Calculated properties

Calculations on intermetallic Li2PtGa (F-43m, cubic) with r²SCAN yield a net moment of 0.0 μB/atom. With r2SCAN+rVV10, we obtain for zirconium tritelluride (P21/m, monoclinic) a net moment of 0.0 μB/atom.